Computed values

Crystal  Symmetry  System  Theory  Remark  Result
MgTiCu2  P4/mmm  (110) surface, 6.6 Å film  PBE  -  surface energy γ 1.4 J/m²
beta-silicon nitride  -  O substitutional on N (ON) (site 1 of 2), 1/16 substitution  PBE  doubtful  net spin magnetic moment per cell 0.108 Bohr magnetons; largest single-site spin moment (m_max) 0.006 Bohr magnetons